According to rev-vdW-DF2, the reaction Mo((CH3)3CN)Cl* → Mo((CH3)3CN)* + Cl* on Mo(110) has a Mo-Cl bond length in the transition state (breaking bond) of 3.44 Å, a transition-state imaginary-mode wavenumber with immobile slab atoms, sign dropped of 55 1/cm, a total net Bader charge of the adsorbed species in the TS geometry of -1.28 e and a ZPE correction to the forward barrier of -0.02 eV.
According to optB88-vdW//rev-vdW-DF2, H transfer from NH$_3$* to hfac* to form Hhfac* and NH$_2$* on the Ru(0001) surface (Hhfac: hexafluoroacetylacetone (enol), hfac: hexafluoroacetylacetonate) (remark: not checked against measurements) has a reaction energy for separately adsorbed reactants and products of 0.31 eV.
At the r2SCAN-D4//ωB97X-D3(BJ) level, the gas-phase dissociative ionization e⁻ + Ta(NtBu)(NMe2) → Ta(NtBu) + NMe2⁺ + 2 e⁻ (remark: not checked against measurements; a ground state's spin is unsure; the ion is taken intact, though it has a lower isomer) shows a thermodynamic threshold energy at 0 K of 12.36 eV.
At the r2SCAN+rVV10 level, Si substituting for Cu at the coincidence interface of Al-terminated θ-CuAl2(001) with two sheets of graphene (one solute per 1.08 nm² of interface, 3:20 surface-cell match, rotation angle 15°, graphene under 3.5% and -0.4% in-plane strain) (remark: not checked against measurements; an idealized interface, with no sites tried inside the graphene) shows an E$_{seg}$,min (from a substitutional site in bulk CuAl$_2$, negative if bound) of -0.05 eV.
According to r²SCAN, a Ga atom (with a share of the trapped electrons; neighbours O at 1.85, 1.96 and 1.98 Å; nearest metal Zn at 2.46 Å; 2.91 Å from the defect) at an O vacancy holding one H (charge -1; as H on metal; the missing O was bonded to 2 In and 1 Ga; nearest metals In at 1.9 Å, In at 2.1 Å, Ga at 2.9 Å, In at 3.1 Å and Ga at 3.2 Å) in non-crystalline In–Ga–Zn oxide with [In]:[Ga]:[Zn] = 4:2:3 (remark: such values missed their lab check; a learned potential made the glass; it may ionize in a larger cell; metals trap two of the electrons, and in HSE06 such forms are almost never as stable as charge +1; includes a lasting rearrangement of the glass) has a ⁷¹Ga NMR quadrupolar coupling parameter C_Q of 28.0 MHz and an EFG asymmetry parameter η of 0.61.
At the PBE0-D3(BJ)//ωB97X-D3(BJ) level, the gas-phase ion-pair formation e⁻ + SiMe2(OSiMe3)2 → SiMe2(OSiMe3)⁺ + OSiMe3⁻ + e⁻ (parent molecule: octamethyltrisiloxane) (remark: not checked against measurements) shows a thermodynamic threshold energy at 0 K of 8.85 eV.
At the ωB97M-V/SMD//B3LYP-D4 level, the third transition state in the aqueous cleavage of the Si-Si bond of Si(SiH3)(NH2)(OH)-SiH3 (a cluster model of silicon with nitrogen) by OH⁻ (3 further explicit waters, etchant at 1 mol/L, associative path; at this point: H transfer) shows an IAO atomic charge at the Si centre of 1.47 e and a leaving-silicon IAO charge of -0.04 e.
According to LAK + Boltzmann transport with a constant mean free path, LaAuSn [P6$_3$mc, no. 186] (geometry optimized at the r²SCAN level) (remark: the same calculation in r2SCAN missed its lab check; its Fermi surface is small, so slight doping could change this greatly) has a weak-field ordinary Hall coefficient at 295 K with the magnetic field along the a axis of -38.6 ×10⁻¹⁰ m³/C, a low-field ordinary Hall coeff. (295 K, B ∥ c, n-type negative) of 241 ×10⁻¹⁰ m³/C and a 295 K ordinary Hall coeff. (low field, avg. over directions, − for electrons, + for holes) of 54.7 ×10⁻¹⁰ m³/C.
At the r²SCAN level, interstitial H in amorphous In-Zn oxide (In:Zn = 1:2) (charge -1, with H bonded to Zn at 1.60 Å, Zn at 1.69 Å, and 2.73 Å from the nearest O) (remark: a learned potential made the glass; this method's wavenumbers just missed their lab check) shows a wavenumber of the stiffest harmonic H mode of 1585 1/cm and a net atomic charge of H from Bader analysis of -0.38 e.
At the r2SCAN on r2SCAN+rVV10 geometries level, a surface N atom (bonded to 3 Ti, and to Ti of the adsorbate; level with the adsorbate-free surface's top heavy atom) beside the adsorbed product of the step N-H* + TiCl4 → N-TiCl3* + HCl on TiN(111) with NH adsorbed at 100% of the lattice positions that the next N atoms would occupy (coverage 1.08 × 10¹⁴ cm⁻²) (remark: an idealized termination; the product may have lower forms) shows an atoms-in-molecules (AIM) charge on N in the ground state of -1.49 e and a net Bader charge of the core-ionized nitrogen atom, core-hole charge included of -1.32 e.
According to r2SCAN+rVV10, polar orthorhombic (Pca21) Hf0.5Zr0.5O2 with Mg on 3.12% of the cation sites and compensating vacancies on 1.56% of the O sites (clamped to the polar phase's (111) plane at +1% biaxial strain, in its own lowest orientation, one quasi-random Zr16Hf15MgO63 cell) has a Q$_{Bader}$(Mg), mean of 1.77 e, a Q$_{Bader}$(Hf), mean of 2.73 e, a Q$_{Bader}$(Zr), mean of 2.69 e and a Q$_{Bader}$(O), mean of -1.36 e.
According to RPBE on rescaled r2SCAN geometries, the V_Si–B complex in RhSi [Pnma, no. 62] (B adjacent to 6 Rh and 2 Si, including the cost of creating the vacancy, B$_2$H$_6$ as B source with H$_2$ as by-product, elemental reservoir for the removed Si) (remark: not checked against measurements) has a solution energy without ZPE correction of 2.08 eV and a heat of solution with the ZPE correction calculated in r2SCAN of 1.71 eV.
According to PBE0-D3(BJ)//ωB97X-D3(BJ), gaseous WHF5 (name: pentafluorohydridotungsten) (remark: not checked against measurements) has an ionization energy without geometry relaxation of 12.75 eV, an adiabatic ionization energy (rearranged cation) of 8.96 eV, an EA (vertical) of 2.11 eV, an electron affinity (adiabatic) of 2.92 eV and a first VDE of the corresponding monoanion of 3.61 eV.
At the r2SCAN+rVV10 level, the reaction La* + 3 F* + H2(g) → La vacancy + LaHF2(g) + HF(g) at a top La atom (originally bonded to 9 F) on LaF$_3$(0001) (1.33 nm^2 surface supercell) (remark: this method missed its lab check on which materials etch) shows a net reaction energy per atom removed of 8.81 eV.
At the LDA level, the Ruddlesden-Popper phase Sr$_3$Ti$_2$O$_7$ with 2 Pb substituted for Sr in a cell of 2 formula units (lowest arrangement found, stress-free, space group P-1, the ideal Ruddlesden-Popper cell's axes a ≤ b, single domain at 0 K and fixed strain) (remark: the same calculation in r2SCAN+rVV10 missed its lab check) shows an avg. static dielectric constant κ of 87.3, a zero-frequency relative permittivity along a of 137, an ε$_b$(0) of 65.0 and an ε$_c$(0) of 59.7.
At the r²SCAN level, aluminum incorporated on the gallium sublattice (Al$_\text{Ga}$) in InGaZnO$_4$ [P2/m, no. 10] (cation-ordered phase, lowest-total-energy configuration at each defect charge) (remark: not checked against measurements) shows a P$_{min}$ (q = 0), lowest principal value of the elastic dipole tensor P$_{ij}$ (P > 0 for expansion) of -4.1 eV, an intermediate eigenvalue of the elastic dipole tensor in charge state 0 (positive for lattice expansion) of -3.7 eV and a largest principal value of the elastic dipole tensor in charge state 0 (positive for lattice expansion) of -3.3 eV.
According to r2SCAN on r2SCAN+rVV10 geometries, a surface Al atom (bonded to F and 4 O, and to F of the adsorbate; 1.8 Å below the adsorbate-free surface's top heavy atom) beside intact adsorbed MoF6 on amorphous Al2O3 with 7.2 F per nm² (coverage 0.90 per nm²) (remark: one small patch, and a learned potential made the glass; the surface is metastable, as it has a lower form; at best metastable, as a reacted form is lower) has an atoms-in-molecules (AIM) charge on Al in the ground state of 2.53 e and a net Bader charge of the core-ionized aluminum atom, core-hole charge included of 3.01 e.
At the r²SCAN level, S substituting for Ru at the metastable form of the coincidence interface of RuAl(110) with O-terminated α-quartz SiO2(0001) (on the highest-compression Ru site, 1 solute per 1.26 nm², 10:6 surface-cell ratio, 0° in-plane rotation, SiO$_2$ under 1.1% and -1% strain) (remark: not checked against measurements; an idealized interface, with no sites tried inside the SiO2; the partner has distorted; the clean interface may be only metastable; a lower, rearranged form isn't counted; the host has moments that may be an artifact; the interface was relaxed in a higher electronic state; the solute relaxes over 1 Å off that site) shows a solute binding energy relative to a substitutional site in bulk RuAl, negative if bound of -1.62 eV.
According to r²SCAN, 6.25 cat.% La-doped monoclinic (P21/c) ZrO$_2$ with charge-compensating vacancies on 1.56% of the oxygen sites and the dopants filling consecutive cation planes perpendicular to the c axis of the polar phase (supercell of Zr$_{30}$La$_2$O$_{63}$, σ$_{ij}$ = 0 for all components) (remark: not checked against measurements) has a total energy relative to the ferroelectric orthorhombic phase (Pca21) of -21.9 meV per formula unit.
At the r2SCAN+rVV10 level, a pseudomorphic Ta overlayer on clean TiC(100) shows a biaxial misfit strain relative to the film's own bcc (100) plane (tensile positive) of -7.3 % and an in-plane misfit strain with respect to fcc (100) of the same atomic volume (positive in tension) of 4.1 %.
At the scalar-relativistic r2SCAN level, a pair of neutral Co and Pt atoms in vacuum (lowest-energy state found, with respect to the isolated atoms) (remark: not checked against measurements) shows an energy relative to the separated atoms at R = 0.8 Å of 419.3 eV and an energy relative to the separated atoms at R = 0.9 Å of 245.6 eV.
According to scalar-relativistic Hartree-Fock, a pair of neutral O and Ca atoms in vacuum (lowest-energy state found, with respect to the isolated atoms) (remark: not checked against measurements) has an energy relative to the separated atoms at R = 0.1 Å of 11724.3 eV, an energy relative to the separated atoms at R = 0.125 Å of 8227.5 eV, an energy relative to the separated atoms at R = 0.15 Å of 6061.3 eV, an energy relative to the separated atoms at R = 0.2 Å of 3561.0 eV, an energy relative to the separated atoms at R = 0.25 Å of 2234.2 eV and an energy relative to the separated atoms at R = 0.3 Å of 1482.7 eV.
According to r2SCAN+rVV10, polar orthorhombic (Pca21) ZrO2 with Ce on 6.25% of the cation sites (stress-free, one quasi-random Zr30Ce2O64 cell, single domain, axis 1 the long one and 3 along the polarization as counted from fluorite) (remark: not checked against measurements) has an elastic stiffness C$_{11}$ of 363 GPa, an elastic stiffness C$_{22}$ of 381 GPa, an elastic stiffness C$_{33}$ of 368 GPa, an elastic stiffness C$_{23}$ of 128 GPa, an elastic stiffness C$_{13}$ of 112 GPa and an elastic stiffness C$_{12}$ of 146 GPa.
At the r2SCAN+rVV10 level, polar orthorhombic ZrO$_2$ (space group 29) with cation-site Al at 6.25% and compensating O vacancies on 1.56% of the O sublattice ((001) film, -3% biaxial strain, one Zr$_{30}$Al$_2$O$_{63}$ SQS) shows a calculated density of 6.119 g/cc and an effective polar phonon frequency ω$_{eff}$ of 307 1/cm.
According to transition-state theory on rev-vdW-DF2//r2SCAN+rVV10, the reaction MoCl5 → MoCl4* + Cl* at a full inhibitor layer of butylphosphonic acid (bound by BuPO3H2 → PC4H10O3* + ½ H2; 5.4 per nm²), less one molecule per cell, on bare Cu(111) (1.48 nm² cell, gas at 10 Pa) (remark: not checked against measurements; each molecule is taken to wait as the bound ion; from a constrained structure, not a true saddle; the adsorbed precursor is ionized, so this holds only at about one per cell; the inhibitors move aside, over an unknown barrier; the reference layer relaxed to a lower form; the top may be a constrained point on the way into the layer; with estimated vibrations) has an Arrhenius activation energy E$_a$ with the adsorbed state as initial state, T = 400 °C of 1.44 eV, a log10[k(400 °C)/s⁻¹] for the adsorbed precursor state reacting of 2.3 and a log10 of the gross forward rate per site in s⁻¹ at 400 °C, not corrected for the reverse reaction of -4.7.
At the RPBE//rev-vdW-DF2 level, cleavage of hydrogen from surface-bound CHNH, with HCN and H both staying adsorbed, on NiSi$_2$(111) terminated by silicon (remark: not checked against measurements) shows a reaction energy for separately adsorbed reactants and products of 0.25 eV.
At the rev-vdW-DF2 level, cleavage of iodine from surface-bound Al(CH$_3$)$_3$I, with Al(CH$_3$)$_3$ and I both staying adsorbed, on Al$_3$Ti(110) terminated by aluminum (remark: this method missed its lab check; only an estimate, as no saddle converged) shows an activation energy (E$_a$) relative to the adsorbed reactant state of 0.16 eV.
At the RPBE-D3//r2SCAN+rVV10 level, NO adsorbed at the a-Si$_3$N$_4$ surface with 4.3 nm⁻² NH$_2$ and 4.3 nm⁻² NH (0.86 intact molecules per nm²) (remark: not checked against measurements; one small patch, and a learned potential made the glass; the surface is metastable, as it has a lower form) shows an adsorbate binding energy E$_b$ (more negative = stronger binding) of -0.33 eV.
At the LDA level, the polar o-phase of HfO$_2$ (Pca2₁) (on a (001) polar-phase template at -3% epitaxial strain, each phase in its own minimum-energy orientation) (remark: not checked against measurements) shows an energy relative to the polar orthorhombic Pca2_1 film of -67.6 meV per formula unit.
At the r2SCAN + T-matrix and Boltzmann transport level, carbon incorporated on the aluminum sublattice (C$_\text{Al}$) in 2H-AlN (charge state +1, free-carrier scattering neglected, defect concentration 1 × 10²⁰ cm⁻³) (remark: this method missed its lab check on dopants that give free carriers; the defect's scattering is probably a little low) shows a mean phonon relaxation rate due to defect scattering at 2 THz of 0.076 ns⁻¹, a mean phonon relaxation rate due to defect scattering at 3 THz of 0.47 ns⁻¹, a mean phonon relaxation rate due to defect scattering at 4 THz of 1.9 ns⁻¹, a mean phonon relaxation rate due to defect scattering at 6 THz of 14 ns⁻¹, a mean phonon relaxation rate due to defect scattering at 8 THz of 68 ns⁻¹ and a mean phonon relaxation rate due to defect scattering at 12 THz of 130 ns⁻¹.
According to HSE06 ΔSCF on r2SCAN+rVV10 geometries, an N atom (in a molecule with no bond to the surface; bonded to 3 H; accepting an H bond from O, donating an H bond to O) of intact adsorbed NH3 on α-cristobalite SiO$_2$(101) slab with single (Q3) silanols at a coverage of 4.9 nm⁻² (coverage 0.61 × 10¹⁴ cm⁻²) (remark: its lab check passed, but had no case like this) has a N 1s BE (vs. E$_{vac}$ of the adsorbate-free surface, one-point calibration to experiment) of 405.85 eV.
At the HSE06 on r2SCAN+rVV10 geometries level, Cd-doped tetragonal (P42/nmc) HfO$_2$ with Cd on 9.38% of cation sites and compensating vacancies on 4.69% of O sites (relaxed lattice parameters and positions (zero stress), one Hf$_{29}$Cd$_3$O$_{61}$ SQS, no configurational averaging) (remark: not checked against measurements; the tetragonal cell is distorted, and is tetragonal only on average) shows a calculated E$_{gap}$ (counting any defect levels) of 5.11 eV.